{"formula": "Si–N bond cleavage in SiF3-N(SiH3)2 (silicon nitride cluster model) via acid hydrolysis with aqueous H3O⁺", "case": "without additional explicit water molecules, etchant 1 mol L⁻¹, associative route", "xc": "ωB97M-V/C-PCM//B3LYP-D4", "remark": "this method missed its lab check; the change with temperature is unreliable; with so few waters the barrier may be far off; ωB97M-V's Si-N barriers are far below those from measured etch rates", "per-bond log10 TST rate (rate in s⁻¹) for 1 M etchant at T = 80 °C": -0.8, "per-bond log10 TST rate (rate in s⁻¹) for 1 M etchant at T = 160 °C": 0.5}
{"formula": "hydrolytic cleavage of the aluminum–nitrogen bond of the AlN model compound Al(OH)F(H2O)-NHAl(OH)2(H2O) by H2O in an aqueous medium", "case": "hydrolytic cleavage in neat water with 3 additional explicit waters", "xc": "r2SCAN-D4/SMD//B3LYP-D4", "remark": "this method missed its lab check; the change with temperature is unreliable; the metal has fewer neighbors than in many solids, so may react far more easily than its film; the metal may hold too few waters; ωB97M-V's barriers on metals are below measured ones; forms with a further bridge, which can be much lower, were left out", "log₁₀(k_TST/s⁻¹) per bond (pure H₂O, 80 °C)": 5.5, "log₁₀(k_TST/s⁻¹) per bond (pure H₂O, 160 °C)": 6.6}
{"formula": "the aqueous cleavage of the Si-H bond of Si-H at a corner of a ten-atom cage cut from silicon and capped with H, as on a (111) face (a cluster model of silicon) by HF2⁻ with NH4⁺", "case": "3 further explicit waters, etchant at 1 mol/L, its parts already together, direct path with no adduct", "xc": "r2SCAN-D4/SMD//B3LYP-D4", "remark": "this method missed its lab check; the change with temperature is unreliable", "common logarithm of the transition-state theory (TST) rate per bond per second with 1 molar pre-associated etchant at 80 °C": -4.5}
{"formula": "HF-assisted [BF3-F]⁻ + H2O reaction (B–F bond cleavage, aqueous)", "case": "adduct-free direct pathway, 1 M etchant, 3 added explicit waters", "xc": "DLPNO-CCSD(T)/CBS//B3LYP-D4 plus ωB97M-V/SMD solvation", "remark": "this method missed its lab check; the change with temperature is unreliable", "per-bond log10 TST rate (rate in s⁻¹) for 1 M etchant at T = 80 °C": -9.7}
{"formula": "Si-Si bond oxidation of SiH3-SiH3 (silicon cluster model) by HO2⁻ in aqueous solution", "case": "1 extra explicit H2O, 1 M etchant, multistep oxidation", "xc": "r2SCAN-D4/SMD//B3LYP-D4", "remark": "this method missed its lab check; the change with temperature is unreliable; with so few waters the barrier may be far off", "per-bond log10 TST rate (rate in s⁻¹) for 1 M etchant at T = 80 °C": 8.1}
{"formula": "aqueous-phase H2O2 oxidation of the SiH(SiH3)2-SiH3 cluster model of Si at its Si-Si bond", "case": "stepwise oxidation mechanism, 6 additional explicit waters, etchant concentration 1 mol/L", "xc": "LC-ωPBE-D3(BJ)/SMD//B3LYP-D4", "remark": "this method missed its lab check; the change with temperature is unreliable", "per-bond log10 TST rate (rate in s⁻¹) for 1 M etchant at T = 80 °C": -10.0}
{"formula": "breaking of the Si-O bond in a cluster model of SiO2, SiF3-OSi(OH)3, by H3PO4 with H3O⁺ participation in the aqueous phase", "case": "1 M pre-complexed etchant, +3 explicit H2O, associative route", "xc": "ωB97M-V/C-PCM//B3LYP-D4", "remark": "this method missed its lab check; the change with temperature is unreliable", "common logarithm of the transition-state theory (TST) rate per bond per second with 1 molar pre-associated etchant at 80 °C": 0.8, "common logarithm of the transition-state theory (TST) rate per bond per second with 1 molar pre-associated etchant at 160 °C": 0.8}
{"formula": "Ge-Ge bond-breaking step in germanium etching by aqueous F⁻ (cluster model GeH2(GeH3)-GeH3)", "case": "adduct-free direct pathway, 1 M etchant, 2 added explicit waters", "xc": "LC-ωPBE-D3(BJ)/SMD//B3LYP-D4", "remark": "this method missed its lab check; the change with temperature is unreliable; ωB97M-V's barriers for Ge and SiGe are far above those from measured etch rates", "per-bond log10 TST rate (rate in s⁻¹) for 1 M etchant at T = 80 °C": -11.5}
{"formula": "Ge–O bond cleavage by H3PO4 in the germanium silicate cluster model GeF3-OSi(OH)3 in aqueous solution", "case": "with 3 extra explicit water molecules and 1 M etchant, via an associative route", "xc": "PBE0-D3(BJ)/SMD//B3LYP-D4", "remark": "this method missed its lab check; the change with temperature is unreliable", "per-bond log10 TST rate (rate in s⁻¹) for 1 M etchant at T = 80 °C": 5.4, "per-bond log10 TST rate (rate in s⁻¹) for 1 M etchant at T = 160 °C": 6.7}
{"formula": "the aqueous cleavage of the Ge-Si bond of Ge(SiH3)2(OH)-SiH3 (a cluster model of SiGe) by water (helped by NH3)", "case": "3 further explicit waters, etchant at 1 mol/L, associative path", "xc": "r2SCAN-D4/SMD//B3LYP-D4", "remark": "this method missed its lab check; the change with temperature is unreliable; ωB97M-V's barriers for Ge and SiGe are far above those from measured etch rates", "per-bond log10 TST rate (rate in s⁻¹) for 1 M etchant at T = 80 °C": -5.6}
{"formula": "HF2⁻-mediated scission of the Si–As bond in SiF3–AsH2 in water (Si:As cluster model)", "case": "with 3 extra explicit water molecules and 1 M etchant, via an associative route", "xc": "PBE0-D3(BJ)/SMD//B3LYP-D4", "remark": "this method missed its lab check; the change with temperature is unreliable; rough, as its top isn't a saddle", "per-bond log10 TST rate (rate in s⁻¹) for 1 M etchant at T = 80 °C": 6.4}
{"formula": "aqueous GeH2(SiH3)-SiH3 + HF2⁻ reaction (Ge–Si cleavage, SiGe cluster model)", "case": "adduct-free direct pathway, 1 M etchant, 6 added explicit waters", "xc": "r2SCAN-D4/SMD//B3LYP-D4", "remark": "this method missed its lab check; the change with temperature is unreliable; ωB97M-V's barriers for Ge and SiGe are far above those from measured etch rates", "per-bond log10 TST rate (rate in s⁻¹) for 1 M etchant at T = 80 °C": -12.3}